formula	space group	method	remark	formation enthalpy [eV/atom]	experiment
Tl2AgRbBrCl3	Pm	LDA	doubtful: it includes the strain energy of another functional's geometry	-1.11	-
KHSe	R3m	LDA	-	-0.74	KHSe (R-3m): formation enthalpy = -150 kJ/mol
ZnAgMg	Imma	PBEsol	-	-0.20	-
Al4CuRu3	P4/mmm	LDA	doubtful: it includes the strain energy of another functional's geometry	-0.60	-